Computed values

Y-on-Hf substitutional defect near the amorphous HfO2/amorphous SiO2 heterointerface (a-HfO2 side, 0.1 Å from interface 2, site with 7 O nearest neighbors) was studied in HSE (remark: one site in one model; shallow levels aren't counted), where its stable charge across the gap of amorphous HfO2 equals -1 e.